We ran HSE06+D3 on Li2PdCl6 (space group Pnnm) and found that its theoretical minimum vertical gap between the valence and conduction bands is 2.82 eV, its mass per unit volume is 3.08 g/cm^3 and its E_compound − E_competing phases is 23 meV per atom.
We ran our DFT code (r²SCAN) on aluminum-doped 4H-SiC with a doping concentration of 10^20 cm⁻³, grown at 1525 °C and anion share 1 and found that its common logarithm of the number of holes per cubic centimeter is 19.40, its acceptor energy level is 0.160 eV and its dopant supersaturation is 0.0264 eV.
We ran the study of a defect in HSE06 (on r²SCAN's structures) on a H interstitial in actinium copper selenide (AcCuSe2) (space group P21/c) and found that its defect acceptor charge transition level (CTL) relative to EV from the HSE06 hybrid functional is 0.75 eV and its deepest defect transition level measured from the nearer of the VBM and CBM (HSE06) is 0.75 eV.
We ran r²SCAN on LiSbO3 (space group Fddd) and found that its theoretical E_gap is 3.67 eV.
When strontium cadmium zinc fluoride (SrCdZnF6) (space group Cmc21) is calculated with r²SCAN, the theoretical E_gap is 4.20 eV.
When the (0001) surface plane of thallium palladium selenide (TlPd2Se3) (space group R-3m) is calculated with r²SCAN+rVV10, the VBM depth below vacuum is 5.19 eV.
We ran our DFT code (PBEsol) on InP: the InP(110) surface with 1 Cl, 1 S and 2 H added, structure 73c122 and found that its energy relative to the starting structure is -0.04 eV.
When CoO2 (space group P-3m1) is calculated with GGA-PBE, the ΔEf is -0.87 eV per atom.
When Heusler ScCu2In is calculated with r²SCAN, the ΔEf is -0.36 eV per atom.
When calcium bismuth oxide (Ca4Bi2O) (space group I4/mmm) is calculated with r²SCAN+rVV10, the net magnetic moment μ is 0.00 μB per atom.
We ran VASP (PBEsol) on Au Σ11(113) with Hf and O and found that its grain-boundary energy γGB is -0.850 J/m2, its work per unit area to separate the interface into two free surfaces is 1.73 J/m2 and its grain boundary expansion is 0.930 angstrom.
We ran r²SCAN on CaY2S3 (space group I4/mmm) and found that its ΔEf is -2.32 eV per atom.
When wurtsalt ZnZrN2 is calculated with r²SCAN+D4, the cell volume per atom is 12.2 Å3/atom.
We ran PET-MAD, on structures that it relaxed and DFT didn't on the (210) surface plane of niobium ruthenium arsenide (NbRuAs) (space group Pnma) (remark: on (210), nearest to Nb) and found that its MLIP energy of adjacent coadsorbed N2 fragments (MLIP-relaxed structures) is -0.37 eV.
We ran GGA-PBE on the (001) surface of CuZnTe2 (space group I-42d) and found that its E_surf is 0.29 J/m2.
When ThCu2AsN(112) surface (space group Cmcm) is calculated with r²SCAN, the adsorption energy of intact H2 (r²SCAN) is -0.17 eV.
When SrCa3CdF10 (space group Cm) is calculated with r²SCAN+rVV10, the E_compound − E_competing phases is 12 meV per atom.
When ordered Ga1.125Al0.875O3 (space group P1) is calculated with a fit to the RPA's screening (on r²SCAN's bands), the inverse screening length μ is 1.46 Å⁻¹.
We ran VASP (PBEsol with hybrid band edges) on CuBr grown at 350 °C with anion share 0.81, incorporating 10% CuI and 10^16.5 sodium atoms per cm³ and found that its common logarithm of the number of holes per cubic centimeter is 16.50, its log₁₀ of the concentration of compensating charges in cm⁻³ is 19.6, its log10 dopant solubility [cm^-3] is 18.77 and its dopant supersaturation is -0.281 eV.
When YbGeTe2 (space group Fd-3m) is calculated with r²SCAN+rVV10, the cell volume per atom is 28.9 Å3/atom.
When Pd6Ge2P (space group P-62m) is calculated with BEEF-vdW, the mass per unit volume is 9.82 g/cm^3 and the total DOS at the Fermi energy is 0.19 per eV per atom.
When potassium gold germanide (K4Au7Ge2) (space group R-3m) is calculated with GGA-PBE, the ΔEf is -0.36 eV per atom.
We ran r²SCAN+U on lithium chromium vanadium oxide (LiCrVO4) (space group Imma) and found that its cell volume per atom is 10.1 Å3/atom.
When TaO2Cl (space group Cmcm) is calculated with r²SCAN+rVV10, the net magnetic moment μ is 0.00 μB per atom.